Computed values

We ran DFT-PBE on trigonal Ga₂NP [No. 156] and found that its near-Fermi-level density of states (DOS, window half-width ≈ 0.4 eV) is 0.075 states/eV per atom.
When trigonal Sn₆C₅Ge [No. 156] is calculated with optB88-vdW, the near-Fermi-level density of states (DOS, window half-width ≈ 0.4 eV) is 0.138 states/eV per atom.
When a neutral H interstitial in TiIrO4 [Cmmm] (24-atom cell) is calculated with SCAN, the near-Fermi-level density of states (DOS, window half-width ≈ 0.4 eV) is 0.296 states/eV per atom.
We ran DFT-PBE on tetragonal intermetallic Ti₂FeCo [No. 123] and found that its near-Fermi-level density of states (DOS, window half-width ≈ 0.4 eV) is 0.722 states/eV per atom, its electron spin polarization in an energy window around EF is 33.04 % and its maximum local spin moment is 0.770 μB.
When monoclinic intermetallic NiPtPdAu [No. 8] is calculated with DFT-PBEsol (remark: doubtful: the average over energy may be far from the value at the Fermi level itself, and can even change the other way), the near-Fermi-level density of states (DOS, window half-width ≈ 0.4 eV) is 1.321 states/eV per atom and the electron spin polarization in an energy window around EF is -45.26 %.
When In_W (site 2 of 2) in trigonal niobium tungsten molybdenum selenide (NbW₂MoSe₈) [No. 156] (on 1 of 8 sublattice sites) is calculated with DFT (r2SCAN), the near-Fermi-level density of states (DOS, window half-width ≈ 0.4 eV) is 0.343 states/eV per atom.
We ran rev-vdW-DF2 on Zr_Ti in trigonal titanium tantalum telluride (TiTaTe₄) [No. 164] (on 1 of 4 sublattice sites) and found that its near-Fermi-level density of states (DOS, window half-width ≈ 0.4 eV) is 0.553 states/eV per atom.
When monoclinic ordered TiNiSn₀.₂₅Ge₀.₂₅Si₀.₅ [No. 6] is calculated with DFT-PBE, the near-Fermi-level density of states (DOS, window half-width ≈ 0.4 eV) is 0.586 states/eV per atom and the mixing energy relative to Ti₂Ni₂GeSi and Ti₂Ni₂SnSi in the Pmn21 structure is 13.67 meV/atom.